a free-standing (111) film of 8 cation layers cut from cubic P-43m ZrO2, bare, held to its symmetry by one-shot HSE06 on r²SCAN+rVV10 orbitals and geometries (remark: not checked against measurements; keeps its phase only while its symmetry is held; the k-mesh can miss a band edge) → ionisation energy I measured to the upper of the slab's two vacuum levels 7.79 eV, ionisation potential referenced to the lower of the two faces' vacuum levels 7.71 eV, electron affinity of the surface with the higher vacuum level 2.47 eV, EA (lower-vacuum-level face) 2.39 eV, calculated energy band gap (counting any surface states) 5.32 eV